Crystal  Symmetry  Case  Theory  Remark  Result
aluminum arsenide  -  (Si_Al + O_As) complex, in the q = 0 charge state  r2SCAN meta-GGA  such values missed their lab check, which had only other elements; one k-point can split like atoms by about 0.3 eV  initial-state EB(defective) − EB(pristine) for Al 2p, averaged over 3 atoms 2.5 Å from the defect center 0.69 eV
aluminum nitride  -  (Hf_Al + Ca_Al) complex, in the q = 0 charge state  r2SCAN meta-GGA  such values missed their lab check, which had only other elements  initial-state Al 2p BE shift vs. pristine bulk (one atom, 3.8 Å from defect center) 0.36 eV; initial-state Al 2p BE shift vs. pristine bulk (one atom, 4.2 Å from defect center) -0.31 eV; initial-state EB(defective) − EB(pristine) for Al 2p, averaged over 2 atoms 4.5 Å from the defect center 0.23 eV; initial-state EB(defective) − EB(pristine) for Al 2p, averaged over 2 atoms 4.6 Å from the defect center -0.22 eV; initial-state Al 2p BE shift vs. pristine bulk (one atom, 6.2 Å from defect center) 0.38 eV
rhombohedral LaAlO3  R-3c  Mg on Al's site next to N on O's site, charge +2  r2SCAN meta-GGA  such values missed their lab check, which had only other elements  initial-state Al 2p BE shift vs. pristine bulk (one atom, 2.6 Å from defect center) 0.20 eV; initial-state La 3d BE shift vs. pristine bulk (one atom, 2.6 Å from defect center) 0.34 eV; initial-state La 3d BE shift vs. pristine bulk (one atom, 2.7 Å from defect center) -0.43 eV; initial-state La 3d BE shift vs. pristine bulk (one atom, 3.1 Å from defect center) 0.16 eV
sapphire (alumina)  -  (Ge_Al + Ge_Al) complex, in the q = 0 charge state  r2SCAN meta-GGA  such values missed their lab check, which had only other elements  initial-state EB(defective) − EB(pristine) for Al 2p, averaged over 2 atoms 2.8 Å from the defect center 0.00 eV; initial-state EB(defective) − EB(pristine) for Al 2p, averaged over 3 atoms 3.0 Å from the defect center -0.03 eV